Calculated properties

Formula	Space group	Case	Method	Remark	Result
niobium monocarbide	-	slab cut parallel to the (001) plane, about 11 Å thick, with Mo for the outermost Nb	DFT (PBEsol)	-	density of states within about 0.2 eV of the Fermi level 0.520 states/eV per atom
(110)-oriented anatase iridium dioxide surface	I4_1/amd	8.2 Å film	r²SCAN+D3(BJ)	-	density of states within about 0.2 eV of the Fermi level 0.572 states/eV per atom
(110)-oriented AlGaAu surface	F-43m	6.5 Å film	DFT (PBE)	-	density of states within about 0.2 eV of the Fermi level 0.408 states/eV per atom
(110)-oriented L10 FeNi surface	P4/mmm	7.0 Å film	DFT (PBEsol)	-	density of states within about 0.2 eV of the Fermi level 1.067 states/eV per atom; largest spin moment on one atom 2.882 μB
(001)-oriented iron surface	Fm-3m	3.4 Å film	DFT (PBE)	doubtful	density of states within about 0.2 eV of the Fermi level 2.553 states/eV per atom
(110)-oriented CoRuSi2 surface	P4/mmm	8.2 Å film	DFT-LDA	-	density of states within about 0.2 eV of the Fermi level 0.411 states/eV per atom
RuTiSi	-	slab cut parallel to the (001) plane, about 7 Å thick (on the ordered crystal's own axes), with Pt for the outermost Si	DFT (PBEsol)	-	density of states within about 0.2 eV of the Fermi level 0.764 states/eV per atom
khatyrkite (CuAl2)	-	(101) slab, 3.8 Å film	DFT (PBEsol)	-	density of states within about 0.2 eV of the Fermi level 0.526 states/eV per atom